Simulation summary

MgBe3Se3Te [Pmm2] by PET-OMAD-S (machine-learned potential) -> GH 32.82 GPa, Hill-averaged Young's modulus 83.92 GPa, ν_VRH 0.279, polycrystalline longitudinal sound velocity 5.013 km/s, transverse acoustic velocity vT in polycrystalline form 2.777 km/s, ΘD (elastic) 337.7 K
ordered In0.5Ga0.5Se [No. 15] by PBEsol -> GH 14.12 GPa, Hill-averaged Young's modulus 34.66 GPa, ν_VRH 0.228, polycrystalline longitudinal sound velocity 2.634 km/s, transverse acoustic velocity vT in polycrystalline form 1.564 km/s, ΘD (elastic) 177.2 K
Ag2SiSe3 [No. 14] by SevenNet-0 (machine-learned potential) -> GH 9.56 GPa, Hill-averaged Young's modulus 25.55 GPa, ν_VRH 0.336, polycrystalline longitudinal sound velocity 2.724 km/s, transverse acoustic velocity vT in polycrystalline form 1.355 km/s, ΘD (elastic) 153.7 K
AgHg2GaTe4 [No. 121] by MACE-MPA-0 (machine-learned potential) -> GH 13.13 GPa, Hill-averaged Young's modulus 34.99 GPa, C11 46.03 GPa, C12 29.72 GPa, C13 29.87 GPa, C33 42.87 GPa
Li2HgGeS2Te2 [No. 5] by r2SCAN -> GH 15.79 GPa, Hill-averaged Young's modulus 41.22 GPa, ν_VRH 0.305, polycrystalline longitudinal sound velocity 3.393 km/s, transverse acoustic velocity vT in polycrystalline form 1.795 km/s
Ba2H2O2ClBr [No. 156] by SevenNet-0 (machine-learned potential) -> GH 9.73 GPa, Hill-averaged Young's modulus 25.68 GPa, C11 38.01 GPa, C12 15.94 GPa, C13 15.74 GPa, C33 43.27 GPa
Y2ZnGa3 [No. 156] by PET-OMAD-S (machine-learned potential) -> GH 48.09 GPa, Hill-averaged Young's modulus 118.5 GPa, C11 154.2 GPa, C12 41.15 GPa, C13 56.07 GPa, C33 78.13 GPa
VTiSn2C4 [No. 156] by PET-OMat-S (machine-learned potential) -> GH 43.69 GPa, Hill-averaged Young's modulus 118.6 GPa, C11 237.8 GPa, C12 108.8 GPa, C13 78.68 GPa, C33 237.8 GPa
Nb4ZnAlN2 [No. 187] by PET-OMat-S (machine-learned potential) (remark: doubtful: it relaxed to a cell whose proportions differ from the given one's by over 8%) -> GH 75.25 GPa, Hill-averaged Young's modulus 195.0 GPa, C11 235.2 GPa, C12 90.62 GPa, C13 136.7 GPa, C33 243.6 GPa
ZrTiO4Br4 [C2] by MACE-MPA-0+D3(BJ) (machine-learned potential) -> GH 11.01 GPa, Hill-averaged Young's modulus 28.77 GPa, ν_VRH 0.307
Sr2PtGe [No. 38] by PET-OMAD-S (machine-learned potential) -> GH 19.60 GPa, Hill-averaged Young's modulus 51.63 GPa, ν_VRH 0.317, polycrystalline longitudinal sound velocity 3.306 km/s, transverse acoustic velocity vT in polycrystalline form 1.712 km/s, ΘD (elastic) 189.1 K
Cs2AuScH6 [Cm] by PET-OMat-S (machine-learned potential) -> GH 5.39 GPa, Hill-averaged Young's modulus 14.10 GPa, ν_VRH 0.308, polycrystalline longitudinal sound velocity 2.284 km/s, transverse acoustic velocity vT in polycrystalline form 1.203 km/s, ΘD (elastic) 141.0 K
Ba2PbSrO4 [No. 65] by optB88-vdW -> GH 46.11 GPa, Hill-averaged Young's modulus 117.0 GPa, ω_max(Γ) of the simulation cell 425.6 cm-1, ν_VRH 0.269, polycrystalline longitudinal sound velocity 4.665 km/s, transverse acoustic velocity vT in polycrystalline form 2.622 km/s
Cs2SCl4Br2 [No. 139] by PET-OMat-S+D3(BJ) (machine-learned potential) -> GH 7.51 GPa, Hill-averaged Young's modulus 19.05 GPa, C11 23.20 GPa, C12 7.95 GPa, C13 10.62 GPa, C33 18.61 GPa
CGe2Si2 [No. 44] by PET-OMAD-S (machine-learned potential) -> GH 57.55 GPa, Hill-averaged Young's modulus 146.4 GPa, ν_VRH 0.272, empirical-model Hv 8.689 GPa, polycrystalline longitudinal sound velocity 6.577 km/s, transverse acoustic velocity vT in polycrystalline form 3.682 km/s
RaAs2O6 [No. 162] by PET-MAD-S 1.6 (machine-learned potential) -> GH 54.69 GPa, Hill-averaged Young's modulus 140.0 GPa, C11 225.2 GPa, C12 80.46 GPa, C13 60.94 GPa, C33 136.6 GPa
MgTiIr2 [No. 225] by PBEsol -> GH 117.0 GPa, Hill-averaged Young's modulus 297.3 GPa, C11 352.6 GPa, C12 148.4 GPa, C44 128.1 GPa, ν_VRH 0.271
ScCo4Au [F-43m] by SevenNet-0 (machine-learned potential) -> GH 44.36 GPa, Hill-averaged Young's modulus 122.4 GPa, C11 223.3 GPa, C12 143.0 GPa, C44 47.40 GPa, ν_VRH 0.380
LiLuC [No. 216] by PET-OMAD-S+D3(BJ) (machine-learned potential) -> GH 55.50 GPa, Hill-averaged Young's modulus 149.9 GPa, C11 297.0 GPa, C12 102.9 GPa, C44 37.49 GPa, ν_VRH 0.351
Sc2RuCo [P4/mmm] by PET-OMAD-S (machine-learned potential) -> GH 56.67 GPa, Hill-averaged Young's modulus 148.6 GPa, C11 230.4 GPa, C12 85.57 GPa, C13 78.77 GPa, C33 233.0 GPa
Zr6In2N [No. 225] by PET-OMAD-S (machine-learned potential) -> GH 41.84 GPa, Hill-averaged Young's modulus 111.9 GPa, C11 152.9 GPa, C12 94.76 GPa, C44 53.39 GPa, ν_VRH 0.337
ordered Ta0.5Nb0.5Mo2 [No. 164] by PET-OMat-S (machine-learned potential) -> GH 84.48 GPa, Hill-averaged Young's modulus 225.6 GPa, C11 339.3 GPa, C12 169.7 GPa, C13 183.6 GPa, C33 305.4 GPa
Lu2WO6 [No. 121] by PET-MAD-S 1.6 (machine-learned potential) -> GH 44.95 GPa, Hill-averaged Young's modulus 121.7 GPa, C11 172.4 GPa, C12 128.6 GPa, C13 103.4 GPa, C33 232.1 GPa
Ta4W2Ti3 [No. 164] by EAM (force field) -> GH 65.64 GPa, Hill-averaged Young's modulus 173.7 GPa, C11 272.5 GPa, C12 120.6 GPa, C13 99.96 GPa, C33 288.4 GPa